Simulation summary

β-gallium sesquioxide in C2/m, #12, Ti substitutional on Ga next to a Ge substitutional on Ga, charge +1, spin 1/2, on the Ga site with 4 O at a mean 1.84 Å and the Ga site with 6 O at a mean 2.00 Å, about C1 symmetry, nucleus: Ti with 6 O at 1.96 to 2.13 Å, part of the defect and with the most spin
functional: PBEsol on HSE06 geometries
remark: transition-metal guests' couplings missed their lab check; the orbital term is left out, and may be large
axial ⁴⁷Ti hyperfine coupling b (A∥ = a + 2b): 13.2 MHz

clean beta-phase Si<sub>3</sub>N<sub>4</sub>(0001) substrate after SiF<sub>4</sub> adsorption, undissociated, 0.67 molecules/nm²
functional: ωB97M-V//r2SCAN+rVV10
remark: not checked against measurements; partly dissociated, with a bond stretched by over 18%; the surface is metastable, as it has a lower form; at best metastable, as a reacted form is lower in r2SCAN+rVV10
adsorption energy (negative if bound): -0.96 eV

OH-terminated amorphous InGaZnO<sub>4</sub> (6.9 OH nm⁻²), band of the umbrella of CH3 bonded to Al (one mode per cell) at the reacting site before the step O-AlMe(OiPr)* + H2O → O-Al(OH)(OiPr)* + CH4 (earlier: AlMe2(OiPr) monomer binds at O-H and loses Me as CH4), cell area 1.2 nm²
functional: rev-vdW-DF2
remark: such values missed their lab check in r2SCAN+rVV10; one small patch, and a learned potential made the glass
harmonic wavenumber: 1182 cm-1

4H-carborundum in P6<sub>3</sub>mc, #186, Cl substitutional on C next to an As substitutional on Si, 4H polytype, charge +1, spin 1/2, on the hexagonal site of C and the hexagonal site of Si, about Cs symmetry, nucleus: C with 4 Si at 1.86 to 1.89 Å, 4.39 Å from the atom with the most spin, mean of 2 alike
functional: r2SCAN on HSE06 geometries
remark: in a test radical the isotropic part was over 25% off the all-electron value
isotropic ¹³C hyperfine coupling a: 23.8 MHz
axial ¹³C hyperfine coupling b (A∥ = a + 2b): 1.06 MHz

zinc-blende ZnS in F-43m, W on Zn's site
functional: DD-RSH-CAM
lowest stable charge: -1 e

amorphous In-Ga-Zn-O (In:Ga:Zn = 4:1:1), O atom (bonded to 2 In and 1 Zn; 2.95 Å from the defect) at an O vacancy with one H 4.0 Å away (charge -1; as H on metal; the missing O was bonded to 4 In; the metals nearest to the vacant site are In at 1.7 Å, In at 1.9 Å, In at 2.0 Å, Zn at 3.7 Å and Ga at 3.8 Å)
functional: LAK on r2SCAN geometries
remark: such values missed their lab check; a learned potential made the glass; metals trap two of the electrons, and in HSE06 such forms are almost never as stable as charge +1
quadrupole coupling C_Q of ¹⁷O: 3.60 MHz

Al<sub>2</sub>O<sub>3</sub>/Ge(001) interface, Al atom (bonded to 4 O at 1.87 to 2.08 Å; 1.7 Å from the defect's centre; 5.1 Å into the amorphous Al2O3 from the interface) at an O vacancy (charge 0; 3.5 Å into the amorphous Al2O3 from the interface) in a stack
functional: PBEsol ΔSCF on HSE06 geometries
remark: atoms' shifts narrowly missed their lab check; one small model of the interface; the frozen core made Al's shifts 12% off in test molecules
core-level Al 2p binding-energy shift (relative to the same atom without the defect): -0.47 eV
initial-state part of the Al 2p shift (relative to the same atom without the defect): 0.33 eV
final-state (screening) part of the Al 2p shift (relative to the same atom without the defect): -0.80 eV

orthorhombic hafnium(IV) oxide in Pca2<sub>1</sub>, #29, In substitutional on Hf, charge -2, spin 1/2, about C1 symmetry, nucleus: O with 3 Hf at 2.08 to 2.17 Å, 2.53 Å from the atom with the most spin
functional: r2SCAN on HSE06 geometries
remark: this charge is never the stable one; the electron may be partly the host's own; in a test radical the isotropic part was over 25% off the all-electron value
isotropic ¹⁷O hyperfine coupling a: -54.8 MHz
axial ¹⁷O hyperfine coupling b (A∥ = a + 2b): -4.59 MHz

bare Pt(111), F atom (bonded to Pt of the surface; F-surface Pt 1.95 Å) of reacted ClF3 (split into ClF (on Pt) and 2 × F (on Pt)), coverage 0.94 per nm²
functional: r2SCAN+rVV10
remark: other products may be lower
height above the adsorbate-free surface's top heavy atom: 2.0 Å

tetragonal zirconium(IV) silicate in I4<sub>1</sub>/amd, #141, diffusion of the N<sub>O</sub>-V<sub>O</sub> complex, path: the lowest for long-range travel, charge -1
functional: HSE06
remark: a rival form or path lies close; not checked against measurements
migration volume (positive if pressure raises the barrier): 9.7 Å³
slope of the migration barrier with tensile biaxial strain in the (001) plane: -105 meV/%
slope of the migration barrier with tensile strain under uniaxial stress along [100] (minimum over orientations): -67 meV/%
slope of the migration barrier with tensile strain under uniaxial stress along [100] (maximum over orientations): -33 meV/%

non-crystalline In-Ga oxide of metal composition In:Ga = 1:2, O atom (bonded to 3 Ga at 1.87 Å), quenched structure 7, no defects
functional: r2SCAN with semicore states
remark: such values missed their lab check; a learned potential made the glass
quadrupole coupling C_Q of ¹⁷O: 6.36 MHz

zinc-blende indium monophosphide, In on the P site, total magnetic moment 2 μB for q = +2 and 3 μB for q = +1
functional: r2SCAN + one-dimensional multiphonon theory with HSE06 coupling
remark: the spin is unsure; such values missed their lab check badly, and real capture can be far faster
direct multiphonon capture cross-section at 300 K (hole capture at charge +1): 2.1e-16 cm²

amorphous In-Ga oxide (In:Ga = 2:1), O atom (bonded to 4 In; 3.86 Å from the defect) at interstitial H (charge -1; as a hydroxyl; nearest metals Ga at 2.3 Å, In at 2.4 Å, In at 2.5 Å, In at 2.7 Å and In at 2.8 Å)
functional: LAK on r2SCAN geometries
remark: such values missed their lab check; a learned potential made the glass; it may ionize in a larger cell; metals trap two of the electrons, and in HSE06 such forms are almost never as stable as charge +1
quadrupole coupling C_Q of ¹⁷O: 3.11 MHz

2H-tungsten(IV) sulfide, tungsten–sulfur divacancy, polytype 2H, measured unit-cell dimensions, charge q = -2
functional: r2SCAN
remark: such values missed their lab check, which had only other elements; the ground state's spin is unsure
initial-state S 2p binding-energy shift from the perfect crystal (one atom 3.9 Å from the defect's centre): -0.40 eV
initial-state S 2p binding-energy shift from the perfect crystal (mean over 2 atoms 4.0 Å from the defect's centre): -0.79 eV
initial-state W 4f binding-energy shift from the perfect crystal (mean over 2 atoms 4.0 Å from the defect's centre): -0.67 eV

hydroxylated hexagonal La2O3(0001), with 10.0 OH per nm², C atom (in C6H18HfN3; bonded to 3 H and N; one of 6 alike) of the adsorbed product of the step O-H* + Hf(NMe2)4 → O-Hf(NMe2)3* + HNMe2, coverage 0.83 per nm²
functional: HSE06 ΔSCF on r2SCAN+rVV10 geometries
remark: not checked against measurements; one of several forms of this termination; the surface is metastable, as it has a lower form; the product may have lower forms; a little less sure, as it converged slowly
core-level C 1s binding-energy shift (relative to C bonded to 3 H and N in gaseous Hf(NMe2)4, a mean over 8 such atoms): -1.99 eV

the gas-phase oxidative addition RhCp + HF → RhHCpF
functional: transition-state theory with Eckart tunneling on r2SCAN-D4//ωB97X-D3(BJ)
remark: the same calculation in ωB97M-V missed its lab check on rates; needs a change of spin, so may be far slower; may be far slower at low pressure
log10 of the rate constant in cm³ molecule⁻¹ s⁻¹ (100 °C, singlet path, high-pressure limit): -10.7
log10 of the rate constant in cm³ molecule⁻¹ s⁻¹ (200 °C, singlet path, high-pressure limit): -11.1
log10 of the rate constant in cm³ molecule⁻¹ s⁻¹ (300 °C, singlet path, high-pressure limit): -11.3
log10 of the rate constant in cm³ molecule⁻¹ s⁻¹ (400 °C, singlet path, high-pressure limit): -11.5

M-phase (P21/c) Hf<sub>0.5</sub>Zr<sub>0.5</sub>O<sub>2</sub> (001) film with 6 layers of metal ions and vacuum on both sides, Hf and Zr in alternate planes, 2×1 cell, bare, doped with 1 La for Hf and 1 interstitial H per 53 Å² cell, dopants in the middle layers
functional: r2SCAN on r2SCAN+rVV10 geometries
remark: not checked against measurements
solution energy (taking up hexagonal La2O3 and H2O and giving off monoclinic HfO2): 0.421 eV per La

amorphous In-Ga-Zn oxide (In:Ga:Zn = 3:1:2), In atom (neighbours O at 2.06, 2.10, 2.13, 2.13 and 2.17 Å; nearest metal Zn at 2.87 Å; 6.23 Å from the defect) at an O vacancy holding one H (charge 0; as H on metal; the missing O was bonded to 2 In and 1 Ga; nearest metals Ga at 1.8 Å, In at 2.4 Å, In at 2.5 Å, Ga at 3.1 Å and Zn at 3.2 Å)
functional: HSE06 on r2SCAN geometries
remark: a learned potential made the glass; it may ionize in a larger cell; this form is never the stable one in HSE06
net s spin on the atom (in its PAW sphere): 0.003 electrons
net p spin on the atom (in its PAW sphere): 0.001 electrons
net d spin on the atom (in its PAW sphere): 0.001 electrons

Cl adatom (on S face) on free-standing Janus 2H-MoSSe monolayer
functional: r2SCAN+rVV10
remark: not checked against measurements
binding energy of the free neutral atom to the sheet (positive if bound): 0.89 eV

Si(100)-(2×1)-H phase with all dimers doubly occupied as H–Si–Si–H, band of the bend of CH bonded to two C and Ru (mixed with the C-C stretch of CH bonded to two C and Ru; the highest in wavenumber of 6 such; 2 modes per cell) at the reacting site after the step Si-H* + RuCp2 → Si-Ru(C5H5)* + CpH, cell area 1.2 nm²
functional: PBEsol
remark: the product may have lower forms
harmonic wavenumber (intensity-weighted mean): 1388 cm-1

H substituting for O in a TiN(001)/monoclinic HfO<sub>2</sub>(010)/TiN(001) stack carrying 7.5 extra O atoms per nm², monoclinic HfO<sub>2</sub> region, 10.0 Å away from the last atomic plane of the electrode at interface 1, bonded to 3×Hf, 9.4×10¹³ cm⁻²
functional: HSE06
remark: one site in one model
charge state at the electrode's Fermi level: 1 e
number of Bader electrons that the electrode gains from the defect: 0.38
length of the H atom's shortest bond, to Hf: 2.120 Å
Bader charge of the H atom: -0.64 e

single Zn atom adsorbed at an A-type, square-microfaceted step of Au(111)
functional: transition-state theory on RPBE with r2SCAN+rVV10's prefactor
remark: the same calculation in r2SCAN+rVV10 missed its lab check on barriers
rate per path of hopping along the step's foot (25 °C): 89000 s⁻¹
rate per path of hopping along the step's foot (100 °C): 3.2e+06 s⁻¹
rate per path of hopping along the step's foot (250 °C): 1.9e+08 s⁻¹
rate per path of hopping along the step's foot (400 °C): 1.8e+09 s⁻¹

bare (0001)-oriented α-Al<sub>2</sub>O<sub>3</sub> substrate, reaction BCl3 → BCl2* + Cl* (dissociative adsorption), 1.37 nm² surface cell
functional: r2SCAN+rVV10
remark: this method missed its lab check on barriers; the product has a lower form
reverse barrier: 0.15 eV

α-cristobalite SiO<sub>2</sub>(101) with a single-silanol density of 4.9 nm⁻², band of the O-H stretch of hydrogen-bonded OH bonded to Si (one mode per cell) at the reacting site after the step O-HfCl3* + MeOH → O-HfCl2(OMe)* + HCl (earlier: HfCl4 binds at O-H and loses Cl as HCl), cell area 1.6 nm²
functional: PBEsol
remark: such values missed their lab check in r2SCAN+rVV10; the product may have lower forms
harmonic wavenumber: 3159 cm-1

p(2×2)-O/Ir(111) (0.25 ML, fcc hollow), C atom (bonded to 3 H and C) of intact adsorbed (1,5-cyclooctadiene)(ethylcyclopentadienyl)iridium, surface coverage 0.98 nm⁻²
functional: PBEsol ΔSCF on r2SCAN+rVV10 geometries
remark: not checked against measurements; the hole is probably overscreened in this small cell
core-level C 1s binding-energy shift (relative to C bonded to 3 H and C in gaseous Ir(EtCp)(cod), after adding the adsorbate-free surface's work function): 0.26 eV

Mo(N(CH<sub>3</sub>)<sub>2</sub>)4* → Mo(CH<sub>3</sub>NCH<sub>2</sub>)(N(CH<sub>3</sub>)<sub>2</sub>)3* + H* on Al-precovered Mo(110) (14.3 Al/nm²), surface cell area 1.75 nm²
functional: optB88-vdW//rev-vdW-DF2
remark: the same calculation in rev-vdW-DF2 missed its lab check on clean surfaces' barriers; the barrier may be too high, as the path starts above the reactants' lowest state; it binds differently on the clean surface
energy of the transition state less that on the clean surface, both relative to the gas: 3.27 eV

O-vacancy defect near the interface of an amorphous Y<sub>2</sub>O<sub>3</sub> film on amorphous SiO<sub>2</sub>, 1.3 Å from interface 1 in a-SiO<sub>2</sub>, coordinated by 2 Si and 1 Y
functional: HISS
remark: one site in one model; includes a wider rearrangement of the stack; not converged with the cell's size; the same calculation in HSE06 missed its lab check
transition level above valence band of amorphous Y2O3 (+2/0): 2.83 eV

O-precovered Rh(111) (11.9 O per nm²) with adsorbed NH<sub>3</sub>, surface cell area 1.01 nm²
functional: optB88-vdW//rev-vdW-DF2
remark: the same calculation in rev-vdW-DF2 missed its lab check on clean surfaces
adsorption energy (negative if bound): -1.49 eV
change in adsorption energy from the clean surface (positive if weaker): -0.36 eV

amorphous In-Ga-Zn-O (In:Ga:Zn = 5:1:6), Zn atom (bonded to 4 O at 1.96 to 2.05 Å), quenched structure 7, no defects
functional: LAK on r2SCAN geometries
remark: such values missed their lab check; a learned potential made the glass
quadrupole coupling C_Q of ⁶⁷Zn: 23.7 MHz

aqueous [Co(C3H4N2)(H2O)5]³⁺, octahedral, singlet, ligand bound by 1 ring N, protonated at ring N; ligand, in any protonation state: imidazole
functional: ωB97M-V/SMD//B3LYP-D4 with 12 explicit outer waters
remark: a species may have a lower form
total intrinsic atomic orbital charge on the outer waters: 0.90 e

wurtzite AlN in P63mc, C on N's site next to a vacancy of Al, net spin 1 μB at charge +3 and 0 μB at charge +2
functional: HISS
remark: it has rearranged away from the named sites; the same atoms are lower as another defect; an unsure charge correction; the carrier changes its orbital on the way; such barriers missed their lab check, and real ones can be far lower
Marcus capture barrier (hole capture at charge +2): 0.02 eV

bare GaAs film surface, (110) orientation, reaction NH3 → NH2* + H* (dissociative adsorption), 1.35 nm² surface cell
functional: rev-vdW-DF2//r2SCAN+rVV10
remark: not checked against measurements
adsorption energy before reaction (negative if bound): -1.14 eV
reaction energy (from the separated reactants to the product): 0.37 eV
reaction energy (from the separated reactants to the product, at the best site found): -0.04 eV